With PBEsol, we obtain for BAlP2 (space group P-4m2) a reciprocal of the direction-averaged inverse hole effective mass of 0.313 m_e.
Calculations on ZrSiC2 (space group R3m) with PBEsol yield a reciprocal of the direction-averaged inverse hole effective mass of 0.785 m_e.
With LDA+SOC, we obtain for NaN3 (space group R-3m) a reciprocal of the direction-averaged inverse hole effective mass of 2.440 m_e.
With PBEsol, we obtain for cubic BaF2 (space group Fm-3m) (remark: doubtful) a reciprocal of the direction-averaged inverse hole effective mass of 3.578 m_e.
Calculations on CdInAlO4 (space group R3m) with r²SCAN yield a reciprocal of the direction-averaged inverse hole effective mass of 2.662 m_e.
With r²SCAN, we obtain for cubic gallium(III) phosphide (under biaxial strain of +1.6% in the (001) plane) a reciprocal of the direction-averaged inverse hole effective mass of 0.216 m_e, a strain energy per atom of 4.763 meV/atom and an average in-plane normal stress (+ tensile, − compressive) of 2.319 GPa. In experiments on unstrained GaP (F-43m), the hole mass is 0.6 m_e (weighted average).
With PBE, we obtain for GaAlN2 (space group R3m) (-1.6% biaxial strain in the (0001) plane) a reciprocal of the direction-averaged inverse hole effective mass of 0.511 m_e.
With r²SCAN, we obtain for MgO (space group Fm-3m) a reciprocal of the direction-averaged inverse hole effective mass of 0.884 m_e.
Calculations on CaZn2P2 (space group P-3m1) with revPBE yield a reciprocal of the direction-averaged inverse hole effective mass of 0.230 m_e.
Calculations on In2ScN3 (space group P-3m1) with LDA yield a reciprocal of the direction-averaged inverse hole effective mass of 0.404 m_e.
With PBE, we obtain for cubic diamond (carbon) (under biaxial strain of -1.6% in the (001) plane) a reciprocal of the direction-averaged inverse hole effective mass of 0.337 m_e, a strain energy per atom of 10.78 meV/atom and an average in-plane normal stress (+ tensile, − compressive) of -19.40 GPa. In the lab, C (diamond, Fd-3m) shows a hole mass of 1.1 m_e (single crystal, effective mass from Hall data, natural p-type, Hall measurements).
Calculations on TiSi2C3 (space group I-4m2) (+3% biaxial strain in the (001) plane) with GLLB-SC yield a reciprocal of the direction-averaged inverse hole effective mass of 0.820 m_e.
Calculations on ZnO (zinc(II) oxide) (space group F-43m) (at 3 gigapascals) with r²SCAN yield a reciprocal of the direction-averaged inverse hole effective mass of 0.508 m_e. As measured, ZnO (wurtzite, P63mc) at ambient pressure has a hole mass of 0.59 m_e (single value).
With PBEsol, we obtain for YGaN2 (space group P-4m2) (under biaxial strain of +1.5% in the (110) plane) a reciprocal of the direction-averaged inverse hole effective mass of 1.376 m_e, a G_VRH of 32.04 GPa, a Young's modulus (Voigt–Reuss–Hill average) of 88.98 GPa, a strain energy per atom of 2.097 meV/atom and an average in-plane normal stress (+ tensile, − compressive) of 1.522 GPa.
Calculations on ScAlN2 (space group R-3m) (+1.6% biaxial strain parallel to (0001), zero out-of-plane strain) with PBEsol yield a reciprocal of the direction-averaged inverse hole effective mass of 0.475 m_e, a strain energy per atom of 8.760 meV/atom and an average in-plane normal stress (+ tensile, − compressive) of 8.973 GPa.
With PBE, we obtain for InAlO3 (space group R3m) (under biaxial strain of +2.4% in the (0001) plane) (remark: doubtful) a reciprocal of the direction-averaged inverse hole effective mass of 1.724 m_e.
Calculations on c-boron phosphide (+2.25% shear deformation between [110] and [001]) with PBE+D4 yield a reciprocal of the direction-averaged inverse hole effective mass of 0.292 m_e, a strain energy per atom of 3.524 meV/atom and a tangential stress of 4.398 GPa.
With GLLB-SC, we obtain for NaInO2 (sodium indate) (space group R-3m) (uniaxial strain ε = -1.5% along [0001]) (remark: doubtful) a reciprocal of the direction-averaged inverse hole effective mass of 1.870 m_e.
Calculations on In2AlAs2Sb (space group I-4m2) with r²SCAN yield a reciprocal of the direction-averaged inverse hole effective mass of 0.094 m_e.
With PBEsol, we obtain for CaMg2N2 (space group P-3m1) a reciprocal of the direction-averaged inverse hole effective mass of 0.456 m_e, a G_VRH of 77.67 GPa, a Young's modulus (Voigt–Reuss–Hill average) of 187.9 GPa, a single-crystal elastic constant C11 of 223.4 GPa and a single-crystal elastic constant C12 of 66.58 GPa.
With LDA, we obtain for rutile stannic oxide (at 1.5 gigapascals) a reciprocal of the direction-averaged inverse hole effective mass of 1.367 m_e.
Calculations on LiN3 (space group R-3m) with mBJ (remark: doubtful) yield a reciprocal of the direction-averaged inverse hole effective mass of 2.463 m_e.
With PBEsol, we obtain for InAl2P3 (space group I-4m2) a reciprocal of the direction-averaged inverse hole effective mass of 0.288 m_e.
Calculations on T2-MgAl2C2 (under biaxial strain of -0.8% in the (11-20) plane) with PBEsol yield a reciprocal of the direction-averaged inverse hole effective mass of 0.611 m_e, a G_VRH of 99.49 GPa, a Young's modulus (Voigt–Reuss–Hill average) of 243.0 GPa, a strain energy per atom of 1.494 meV/atom and an average in-plane normal stress (+ tensile, − compressive) of -2.477 GPa.
With PBEsol, we obtain for NaTaN2 (space group R-3m) (under biaxial strain of -2.4% in the (11-20) plane) a reciprocal of the direction-averaged inverse hole effective mass of 0.345 m_e, a G_VRH of 116.9 GPa, a Young's modulus (Voigt–Reuss–Hill average) of 285.4 GPa, a strain energy per atom of 15.49 meV/atom and an average in-plane normal stress (+ tensile, − compressive) of -8.976 GPa.
Calculations on HfSiC2 (space group R3m) with r²SCAN (remark: doubtful) yield a reciprocal of the direction-averaged inverse hole effective mass of 1.100 m_e.
With RPBE, we obtain for Al3P2Sb (space group I-4m2) (remark: doubtful) a reciprocal of the direction-averaged inverse hole effective mass of 0.288 m_e.
With PBEsol, we obtain for GaAl3N4 (space group I-42m) (remark: doubtful) a reciprocal of the direction-averaged inverse hole effective mass of 0.610 m_e.
With rSCAN, we obtain for rocksalt barium selenide a reciprocal of the direction-averaged inverse hole effective mass of 0.526 m_e.
With LDA, we obtain for LiBiSe2 (space group R-3m) a reciprocal of the direction-averaged inverse hole effective mass of 0.596 m_e.
Calculations on YAlN2 (space group P3m1) (under biaxial strain of -1.5% in the (0001) plane) with PBEsol+SOC yield a reciprocal of the direction-averaged inverse hole effective mass of 1.327 m_e.
Calculations on β-lithium nitride (space group P63/mmc) with PBE+D3(BJ) yield a reciprocal of the direction-averaged inverse hole effective mass of 1.148 m_e.